Calculated properties

crystal	symmetry	functional	real relative permittivity (n² − k²) at 633 nm	imaginary permittivity ε″ at 633 nm
intermetallic NiPd₄Cu	P4/mmm	DFT (r2SCAN)	-15	18
intermetallic Sr₅PdAu₂	I4/mcm	DFT (r2SCAN)	-8.3	8.7
V₅P₂N	Pbam	DFT (r2SCAN)	-1.9	28
yttrium palladium platinum silicide Y₂PdPt₃Si₄	P-4m2	DFT (r2SCAN)	-3.1	10